Calculated properties

An O vacancy holding one H (charge 0; as H on metal; the missing O was bonded to 2 Ga and 1 Zn; nearest metals Ga at 1.8 Å, Ga at 1.8 Å, In at 3.0 Å, Zn at 3.1 Å and Zn at 4.0 Å) in a-InGaZnO4 at a low density of 5.24 g/cm³ was studied in HSE06 (remark: not checked against measurements; a learned potential made the glass), where its energy measured from the midpoint of the two neighbouring charge states' energies (never thermodynamically stable if positive) equals 1.21 eV.